Calculated properties

[r2SCAN] Cd1 Mg1 Se3 Zn1 (#156), substitutional As on the Se site (AsSe) (next to 1 Cd and 3 Mg), sublattice concentration 1/12 (remark: doubtful: the moment doesn't fit the electron count, so bands are partly filled on this k-mesh): total spin magnetic moment of the cell = 0.778 μ_B, maximum atom-resolved spin moment = 0.317 μ_B
[r2SCAN] Cr1 W2, (101) film, ≈12-Å-thick layer, film plane {310} in the underlying cubic frame, outermost W exchanged for Mn (remark: doubtful): net magnetization = 0.33 μ_B/atom
[HSE06] IrSbS (Pca21), (100) surface, 9.0 Å film: VBM depth below vacuum = 5.20 eV
[evGW0@r²SCAN] Al2 Ga1 P3 (#186): calculated widest band gap in the vicinity of the Fermi level = 2.382 eV, calculated energy gap between occupied and unoccupied states = 2.382 eV
[HISS+SOC] β-FeSi2: calculated widest band gap in the vicinity of the Fermi level = 2.019 eV, calculated energy gap between occupied and unoccupied states = 2.019 eV; vs experimental value: band gap 0.88 eV (thermal gap extrapolated to 0 K, intrinsic range, resistivity vs temperature)
[PBEsol] CsCl-type CoGa, substitutional Ag on the Ga site (AgGa), sublattice concentration 1/16: density of electronic states g(E) within roughly 0.4 eV on either side of the Fermi level = 0.595 states/eV per atom
[TASK] Au2Ag2In (R3m), neutral Au vacancy (next to 9 Au and 3 In), 35-atom cell: density of electronic states g(E) within roughly 0.4 eV on either side of the Fermi level = 0.294 states/eV per atom
[PBEsol] Ba2InO4 (I4/mmm), (001) surface, 13.2 Å film: work function = 4.14 eV
[PBEsol] Ba3 Fe2 Hf1 O9 (#164), neutral O self-interstitial (O(i)), 30-atom supercell (remark: doubtful: the moment doesn't fit the electron count, so bands are partly filled on this k-mesh): total spin magnetic moment of the cell = 13.89 μ_B, maximum atom-resolved spin moment = 2.965 μ_B
[r²SCAN+SOC] Mo6Ag (Fmmm), (100) surface, 7.8 Å film: work function = 3.97 eV
[HSE06] Ag1 Al1 O2 (110) (#122), slab thickness = 8.7 Å: surface formation energy = 1.37 J/m^2
[r²SCAN+rVV10] SrMnF6 (R-3m), (11-20) surface, 10.7 Å film: E_vac − E_CBM = 5.98 eV
[HSE06+D3(BJ)] ordered Hf0.75Zr0.25Se2 (#166): electron band mass = 0.33 m_e
[HSE06] Ag1 O2 Sr1 (#12), substitutional Pt on the Ag site (PtAg) (10-fold site), sublattice concentration 1/6 (remark: doubtful): calculated widest band gap in the vicinity of the Fermi level = 0.950 eV
[HSE06] Ba1 Cu2 Ge2 Y1 (#164), neutral Ba-on-Y antisite (BaY), relative to the pure elements, supercell of 24 atoms (remark: doubtful: it includes the strain energy of another functional's geometry): formation energy E_f = 3.00 eV
[r2SCAN] Ca1 Cu8 Zn4 (#12), substitutional Hg on the Zn site (HgZn), sublattice concentration 1/8: density of electronic states g(E) within roughly 0.4 eV on either side of the Fermi level = 0.338 states/eV per atom
[PBEsol+DMFT] Al2 La3 O9 Ti1 (#65), neutral O monovacancy (VO) (site 2 of 4), 30-atom supercell: max. long-lived d moment (PM state) = 0.886 μ_B, max. d-shell μ_inst = 1.409 μ_B
[r2SCAN] Au2Cu3InSn6 (R-3), neutral In-on-Au antisite, 24-atom cell: average outward displacement of the defect's nearest neighbors = 0.089 Å, largest host-atom relaxation distance = 0.130 Å
[PBEsol] ordered Cd0.5Hg0.5S (100) (#33), slab thickness = 14.3 Å: E_vac − E_CBM = 4.92 eV
[HSE06] Ag2 Ca1 S2 (10-11) (#164), slab thickness = 9.5 Å: E_vac − E_CBM = 3.13 eV
[r2SCAN] Cu2 Ga2 La1 Mg1 (#164): calculated E_gap = 0.00 eV
[r2SCAN] Al1 H6 I1 O4 (#15), substitutional S on the I site (SI), sublattice concentration 1/4: total spin magnetic moment of the cell = 1 μ_B, maximum atom-resolved spin moment = 0.587 μ_B
[r2SCAN] Al1 Nb3 V8 (#156), substitutional Ti on the vanadium site (Ti(V)) (site 2 of 4), sublattice concentration 1/24: energy of substitution = 0.37 eV
[PBEsol] Ag4 Cu1 La5 (101) (#123), slab thickness = 7.2 Å: surface formation energy = 1.00 J/m^2